First-principles data

[r2SCAN+rVV10] hydroxylated m-ZrO₂(1̄11) (4.5 bridging OH nm⁻²), reaction O-AlEt2* + H2O → O-AlEt(OH)* + C2H6 (co-reactant's ligand exchange; following O-H* + AlEt3 → O-AlEt2* + C2H6; the grafted Al is bonded to two O of the surface), simulation box cross-sectional area: 1.33 nm2 (remark: charges from the smooth valence density): Bader charge on the reacting Al atom in the transition state = 2.43 e, Bader charge on the reacting C atom in the transition state = -0.58 e, Bader charge on the reacting O atom in the transition state = -1.35 e, Bader charge on the reacting H atom in the transition state = 0.46 e